BLYP predicts that a neutral aluminum vacancy (V_Al) (site 1 of 6) in Al₆P₃As₂Sb in Cm (36-atom simulation cell, with respect to the elemental phases) (remark: doubtful: it includes the strain energy of another functional's geometry) has an energy of formation of 3.2 eV.
HSE06 predicts that Cs4AuBr3 in Cmmm has a mean atomic volume of 50 A^3/atom.
HSE06 predicts that Ni substituting for Cu in chalcopyrite CuInSe2 in I-42d (10% Ni) has a calculated widest band gap in the vicinity of the Fermi level of 0.554 eV, a calculated gap between the highest occupied and lowest unoccupied levels of 0.554 eV and a largest single-site spin moment (m_max) of 0.932 μB. Measurements on undoped CuInSe2 (chalcopyrite, I-42d) find a band gap of 1.04 eV.
r2SCAN gives Ag₈Sn (001) in I4/mmm (4.1 Å thick) a mean nearest-neighbour (NN) spacing of 2.841 angstrom, a film thickness (nucleus to nucleus) of 2.309 angstrom and a min. internuclear distance of 2.828 angstrom.
r2SCAN+rVV10 gives yttrium pentaphosphide (001) in P2₁/m (5.2 Å thick) a surface energy of 1.2 J m⁻².
LDA gives MnP-type palladium monogermanide an electronic DOS in a window of about ±0.4 eV centered on the Fermi energy of 0.289 states/eV per atom.
r2SCAN gives D022 TaNi₃ an electronic DOS in a window of about ±0.2 eV centered on the Fermi energy of 0.364 states/eV per atom and an average Fermi velocity of 4.521 10⁵ m/s.
rVV10 gives MnSeTe in P3m1 a mean atomic volume of 24 A^3/atom.
SCAN gives a neutral Au-on-Mg antisite in Mg3AuN in Pm-3m (40-atom cell, from the pure elements) (remark: doubtful: it includes the strain energy of another functional's geometry) an energy of formation of 1.6 eV.
r2SCAN+D3(BJ) predicts that a manganese-for-indium substitution (Mn_In) (site 2 of 2) in rhombohedral indium(II) selenide (substituted fraction x = 1/14) (remark: doubtful: the moment doesn't fit the electron count, so bands are partly filled on this k-mesh) has a calculated widest band gap in the vicinity of the Fermi level of 0.421 eV and a calculated gap between the highest occupied and lowest unoccupied levels of 0.000 eV. In experiments on undoped InSe (rhombohedral, R3m), the band gap is 1.32 eV (indirect).
PBEsol gives Cu₂PSe₄ (101) in I4̄2m (4.8 Å thick) a surface energy of 0.3 J m⁻².
PBEsol gives diiridium trisulfide in Pbcn a ΔH_f of -0.5 eV per atom. In the lab, it shows a formation enthalpy of -58.4 kcal/mol (298 K).
PET-OMat-S (machine-learned potential) predicts that Ag4Te3SeS2 in Cm has a K_0 of 41 GPa.
RS-DDH gives a neutral chlorine vacancy (V_Cl) in Cs₂BrClF₂ in I4mm (supercell of 30 atoms) a calculated gap between the highest occupied and lowest unoccupied levels of 4.509 eV, a net magnetic moment of the simulation cell (spin only) of 1 μB and a largest single-site spin moment (m_max) of 0.544 μB.
HSEsol predicts that rock-salt plutonium antimonide (001) (12.3 Å thick) has an electronic DOS in a window of about ±0.2 eV centered on the Fermi energy of 0.125 states/eV per atom, an electron spin polarization in an energy window around E_F of 68.29 % and a largest single-site spin moment (m_max) of 4.880 μB.
PBEsol predicts that Ca4Pb6As6O24BrCl in P-3 has a v_L (polycrystal) of 4.067 km/s, a transverse acoustic velocity v_T in polycrystalline form of 2.119 km/s and a Debye temperature from elastic constants of 284.2 K.
r2SCAN predicts that Ca₃W₂N₆ (101) in I4/mmm (7.6 Å thick) has a surface energy of 1.0 J m⁻².
r2SCAN predicts that Cr substituting for Ge in kesterite Cu2ZnGeS4 in I-4 (1 in 4) has an a-axis length of 5.303 angstrom, a cell length c of 10.50 angstrom, an average distance from the dopant site to its 4 nearest neighbors of 2.244 angstrom and a volume change per atom of -0.354 %.
HISS predicts that Sr₂Sb₂Te (101) in I4/mmm (16.6 Å thick) has an EA of 2.4 eV.
optB88-vdW predicts that Y₇Sc₇Te₂Se₁₂ in R3 (long dopant–dopant distance) has an electronic DOS in a window of about ±0.4 eV centered on the Fermi energy of 0.600 states/eV per atom.
HSEsol+SOC gives CsPbTlBr₆ (112̄0) in P312 (3.8 Å thick) an ionisation energy of 7.0 eV.
PBEsol gives a neutral Pb vacancy (site 2 of 4) in Pb4SnZnTe6 in P1 (36-atom cell) a mean outward relaxation of the nearest neighbours around the defect of 0.015 angstrom and a maximum atomic displacement in the host lattice of 0.163 angstrom.
LDA predicts that a thin film exposing the (110) face of WIr (≈8 Å thick, Ir → Al substitution at the outermost Ir sites) has a workfunction of 4.5 eV.
AM05 predicts that the (101) surface of Ta5Rh4Pt in P4/mmm (11.2 Å film) (remark: doubtful: it includes the strain energy of another functional's geometry) has a surface energy of 3.1 J m⁻².
AM05 predicts that the (100) surface of Y2Pt2Bi in P4/mbm (11.8 Å film) (remark: doubtful: it includes the strain energy of another functional's geometry) has a surface energy of 1.4 J m⁻².
HSE06 predicts that FeCo₄ (110) in I4/m (8.8 Å thick) (remark: doubtful: it includes the strain energy of another functional's geometry) has a surface energy of 2.5 J m⁻².
PBEsol predicts that a beryllium-for-magnesium substitution (Be_Mg) in Mg₂Cd₃HgTe₆ in P4̄m2 (substituted fraction x = 1/8) has a substitution energy of 1.2 eV.
r2SCAN predicts that neutral hydrogen at an interstitial site (Hᵢ) in RuIrO₄ in I4₁md (supercell of 24 atoms) has a maximum atomic displacement in the host lattice of 0.279 angstrom.
r2SCAN gives AuAg₄ (101̄1) in R3̄m (9.9 Å thick) a surface energy of 1.0 J m⁻².
r2SCAN+rVV10 predicts that a neutral nickel self-interstitial (Niᵢ) in BaNi₄Au₈ in I4/mmm (supercell of 26 atoms) has an electronic DOS in a window of about ±0.4 eV centered on the Fermi energy of 0.846 states/eV per atom.
r2SCAN gives a cobalt-for-zinc substitution (Co_Zn) (site 2 of 3) in alpha-trizinc diphosphide (substituted fraction x = 1/24) a net magnetic moment of the simulation cell (spin only) of 3 μB and a largest single-site spin moment (m_max) of 2.109 μB.
PBEsol predicts that ordered ZnSe₀.₅Te₀.₅ in I4̄2d has an effective mass of electrons of 0.09 m0.